formula & symmetry & system & functional & remark & lowest antisite pair formation energy [eV] \\
\hline
BaAg$_{2}$SiS$_{4}$ & #121 & elements: metals & r2SCAN & - & 1.46 \\
ThTe4 & P4/nbm & elements: metals & r²SCAN+rVV10 & - & 3.01 \\
Sc$_{5}$AsS$_{6}$ & #1 & elements: metals & r2SCAN & another defect is cheaper & 4.62 \\
NaBaZrTaO6 & P4/nmm & elements: metals & r2SCAN & - & 0.13 \\